Simulation summary

SrPO3F (strontium monofluorophosphate) (P2_1/c, No. 14), S incorporated on the F sublattice (S_F), 1-in-4 replacement | optB88-vdW (remark: doubtful: it includes the strain energy of another functional's geometry) | substitution energy 5.07 eV
TlK₂AsCl₆ (R3, #146), Rb replacing K (site 1 of 2), site fraction 1/6 | WC (remark: doubtful: it includes the strain energy of another functional's geometry) | substitution energy -0.04 eV
La2IrGe3 (Fmmm, No. 69), Pd incorporated on the Ir sublattice (Pd_Ir), 1-in-4 replacement | r²SCAN | substitution energy -0.33 eV
ScGeTe3, Se incorporated on the Te sublattice (Se_Te) (next to 3 Ge and 3 Sc) in a sheet, 1-in-12 replacement | r²SCAN | substitution energy -0.68 eV